Computed values

At the r2SCAN+U level, NiSn(PO₄)₂ (P2₁/m) shows a shear modulus μ of 51.9 GPa, an E-modulus of 121 GPa, a Poisson's ratio of 0.16, a calculated density of 4.38 g/cm³, a bulk modulus of 59.6 GPa and a universal anisotropy of 0.16.